Si(110):H, one H on each top Si atom, after substituting Br for 4.8 H per nm², removal of one surface atom as SiBr2(g), 1.25 nm² cell; rev-vdW-DF2//r2SCAN+rVV10 (remark: not checked against measurements; an upper bound); lowest removal energy found among the sites, with any ligands supplied by the surface 4.64 eV